Computed values

At the r2SCAN+U level, monoclinic CrSi2O6 in C2 shows a crystallographic density Dx of 2.86 g/cm3 and a decomposition energy (negative if stable) of 115 meV atom⁻¹.
At the DFT (r2SCAN) level, monoclinic ZrLu3BaN5 in P2_1/m shows an enthalpy of formation of -1.77 eV/atom.
At the DFT (r2SCAN) level, monoclinic LiSbSiO5 in C2/c shows an enthalpy of formation of -2.29 eV/atom.
At the r2SCAN+rVV10 level, hexagonal CoZr2Hf3Sb3 in P6_3/mcm shows a FM stabilisation energy against the most favourable competing order of -25 meV per magnetic atom.
According to r2SCAN+U, orthorhombic VAsO4 in Cmcm has a net spin moment of 0.00 μ_B/atom.
According to r2SCAN+rVV10, monoclinic ordered Rb0.6K0.4I in C2/m has an enthalpy of formation of -1.70 eV/atom.
At the r2SCAN+U fit to orders, mean field level, rhombohedral MoF3 in R-3c (transition: Néel) shows a Néel temperature in the mean-field approximation from a fit to the energies of magnetic configurations of 57 K.
At the hybrid DFT (HSE06) level, tetragonal ZnLi2SiS4 in I-4 shows a calculated energy band gap of 4.47 eV. Experimentally, ZnLi2SiS4 (orthorhombic) has a band gap of 3.9 eV.
According to DFT (r2SCAN), rhombohedral Ni3Sr in R-3m has an average volume per atom of 18.0 Å³/atom.
According to r2SCAN+rVV10, triclinic TiNaF5 in P-1 has a calculated energy band gap of 4.73 eV.
According to DFT (r2SCAN), orthorhombic CaNaSbO4 in Pmc2_1 has a calculated Eg (direct) of 2.88 eV.
According to an optimally tuned hybrid (PBE-based, with a spin-orbit correction), orthorhombic SnHf2O6 in Pnnm has a calculated band gap indirectness (E_dir − Eg) from the optimally tuned hybrid of 0.00 eV.